In2BPSb2 (I-4m2); PET-OMAD-S (machine-learned potential); minimum optical phonon frequency ω_min at the Γ point (imaginary modes negative) 50.79 cm^-1
TaNbMo2 (F-43m); DFT (PBEsol); cell volume per atom 16.3 Å³/atom
Zr₂La₂O₇ (#12), at the lattice parameters of Y₂Zr₂O₇; r2SCAN meta-GGA; computed energy band gap 4.34 eV
CoPSe (Pmn21); DFT (PBEsol); cell volume per atom 14.4 Å³/atom